Computed values

pyrochlore bismuth pyrotitanate (4 1 1) by DFT-r2SCAN (remark: perhaps lowered by a distortion) -> surface energy 0.97 J/m^2
Pd5AgP (1 0 1) in P4/mmm by DFT-r2SCAN -> surface energy 1.43 J/m^2